First-principles data

r²SCAN predicts that a N atom occupying an O lattice site (next to 2 Bi and 1 In) in BiInO4 (Cmmm, No. 65) (1 in every 16 substituted) has a total magnetic moment per cell of 1.02 Bohr magnetons and a maximum site-projected spin moment of 0.883 Bohr magnetons.
r²SCAN gives a substitutional Zr dopant in hcp cobalt metal (P63/mmc, No. 194) (1 in every 36 substituted) (remark: doubtful) a total magnetic moment per cell of 59.5 Bohr magnetons.
PBEsol+SOC gives the neutral Ar interstitial in VZrI6 (P-31m, No. 162) (supercell of 24 atoms) (remark: not the ground state; doubtful: the moment doesn't fit the electron count, so bands are partly filled on this k-mesh) a total magnetic moment per cell of 8.801 Bohr magnetons, a maximum site-projected spin moment of 2.375 Bohr magnetons and a maximum on-site orbital magnetic moment (absolute value) of 0.022 Bohr magnetons.
r2SCAN+D3(BJ) predicts that a neutral C-on-N antisite in C3N (Cmmm, No. 65) (supercell of 32 atoms) (remark: doubtful: the moment doesn't fit the electron count, so bands are partly filled on this k-mesh) has a total magnetic moment per cell of 0.555 Bohr magnetons and a maximum site-projected spin moment of 0.105 Bohr magnetons.
PBEsol gives Pt substituting for Cd in stannite Cu2CdSnS4 (I-42m) (1 in 4) (remark: doubtful: the moment doesn't fit the electron count, so bands are partly filled on this k-mesh) a total magnetic moment per cell of 0.667 Bohr magnetons and a maximum site-projected spin moment of 0.159 Bohr magnetons.
HSE06 gives a neutral Se-on-Ni antisite in NiMnSe2 (P-3m1, No. 164) (supercell of 36 atoms) (remark: doubtful) a total magnetic moment per cell of 27.07 Bohr magnetons and a maximum site-projected spin moment of 4.400 Bohr magnetons.
r²SCAN gives a neutral vacancy on the Ga sublattice (next to 3 As and 1 Sb) in Ga6P2AsSb3 (P3m1, No. 156) (supercell of 36 atoms) (remark: doubtful: the moment doesn't fit the electron count, so bands are partly filled on this k-mesh) a total magnetic moment per cell of 0.603 Bohr magnetons and a maximum site-projected spin moment of 0.085 Bohr magnetons.
HSE06 gives a neutral vacancy on the Na sublattice in BiNaK2 (P63/mmc, No. 194) (supercell of 32 atoms) a total magnetic moment per cell of 3 Bohr magnetons and a maximum site-projected spin moment of 0.274 Bohr magnetons.
rVV10 gives S substituting for Br in BaH5O3Br (P4/nmm) (1 in 4) a total magnetic moment per cell of 1 Bohr magnetons and a maximum site-projected spin moment of 0.832 Bohr magnetons.
LDA predicts that a C atom occupying an O lattice site in Ru2SrO6 (P-31m, No. 162) (dopant: C, 16.7%) (remark: doubtful) has a total magnetic moment per cell of 0.001 Bohr magnetons and a maximum site-projected spin moment of 0.000 Bohr magnetons.
HSE12 gives the neutral Cu interstitial in VMnCsCl6 (P312, No. 149) (supercell of 27 atoms) a total magnetic moment per cell of 22 Bohr magnetons and a maximum site-projected spin moment of 4.620 Bohr magnetons.
MS0 gives a neutral vacancy on the Rb sublattice in Sn2Hg2RbCs3 (Pm, No. 6) (supercell of 32 atoms) a total magnetic moment per cell of 1 Bohr magnetons and a maximum site-projected spin moment of 0.085 Bohr magnetons.
PBEsol gives Se substituting for Cl (1-fold site) in H4Pb2CuO4Cl2 (P4mm) (1 in 4) a total magnetic moment per cell of 2.999 Bohr magnetons and a maximum site-projected spin moment of 0.726 Bohr magnetons.
MS1 predicts that a neutral vacancy on the Cl sublattice (next to 2 Mg and 1 V) in V2MgCl6 (C2/m, No. 12) (supercell of 27 atoms) (remark: not the ground state) has a total magnetic moment per cell of 19 Bohr magnetons and a maximum site-projected spin moment of 2.843 Bohr magnetons.
r2SCAN+D3(BJ) gives a neutral Cd vacancy (site 2 of 3) in Cd3Zn5S4Se4 (P3m1) (48-atom cell) (remark: doubtful: the moment doesn't fit the electron count, so bands are partly filled on this k-mesh) a total magnetic moment per cell of 0.750 Bohr magnetons and a maximum site-projected spin moment of 0.102 Bohr magnetons.
TASK gives Ir substituting for Pb in galena (PbS) (Fm-3m) (6.25% Ir) (remark: doubtful) a total magnetic moment per cell of 1.001 Bohr magnetons and a maximum site-projected spin moment of 0.338 Bohr magnetons.
HSE06 gives a neutral C vacancy (site 2 of 3) in CrHfCN (P3m1) (48-atom cell) a total magnetic moment per cell of 33.78 Bohr magnetons and a maximum site-projected spin moment of 2.936 Bohr magnetons.
HSE06 gives a Sb atom occupying a Si lattice site in Sr3SiO (Imma, No. 74) (1 in every 8 substituted) (remark: doubtful) a total magnetic moment per cell of 1 Bohr magnetons.
PBEsol gives a Sb atom occupying a Se lattice site in Ga2SrSe2Te2 (Cccm, No. 66) (1 in every 8 substituted) a total magnetic moment per cell of 1 Bohr magnetons and a maximum site-projected spin moment of 0.274 Bohr magnetons.
r²SCAN gives Zn substituting for Al (site 1 of 2) in Ga2Al3N5 (I4/mmm) (1 in 15) (remark: doubtful: the moment doesn't fit the electron count, so bands are partly filled on this k-mesh) a total magnetic moment per cell of 0.704 Bohr magnetons and a maximum site-projected spin moment of 0.059 Bohr magnetons.
r2SCAN+rVV10 predicts that a Br atom occupying a Zn lattice site (site 1 of 2) in black zinc diphosphide (1 in every 16 substituted) (remark: doubtful: the moment doesn't fit the electron count, so bands are partly filled on this k-mesh) has a total magnetic moment per cell of 0.500 Bohr magnetons and a maximum site-projected spin moment of 0.086 Bohr magnetons.
LDA predicts that a Te atom occupying an I lattice site (site 1 of 2) in CoI3 (C2/m, No. 12) (1 in every 24 substituted) has a total magnetic moment per cell of 1 Bohr magnetons and a maximum site-projected spin moment of 0.179 Bohr magnetons.
PBEsol gives Ni substituting for Co in CoPO4 (Pnma) (25% Ni) (remark: not the ground state; doubtful: the moment doesn't fit the electron count, so bands are partly filled on this k-mesh) a total magnetic moment per cell of 12.43 Bohr magnetons and a maximum site-projected spin moment of 2.854 Bohr magnetons.
PBEsol gives a N atom occupying an O lattice site in a sheet of CdPb2O2I2 (1 in every 10 substituted) a total magnetic moment per cell of 1 Bohr magnetons and a maximum site-projected spin moment of 0.388 Bohr magnetons.